Simulation summary

CdMgSTe (Pmc21); DD-RSH-CAM; calculated energy band gap 2.53 eV
hexagonal CdTe(10-10), 4.0 Å thick film; r2SCAN; mean nearest-neighbour distance 2.771 angstrom; slab thickness between the outermost nuclei 2.052 angstrom; minimum interatomic distance 2.771 angstrom